Calculated properties

amorphous InGaZnO4, Zn atom (bonded to 4 O; 3.76 Å from the defect) at an O vacancy holding one H (charge +1; as H on metal; the missing O was bonded to 3 In and 1 Ga; nearest metals In at 2.2 Å, Ga at 2.3 Å, In at 2.3 Å, In at 2.7 Å and Ga at 3.6 Å) by HSE06 on r²SCAN geometries (remark: such values missed their lab check; a learned potential made the glass; the sign means little, as η is near 1) => quadrupole coupling C_Q of ⁶⁷Zn 24.0 MHz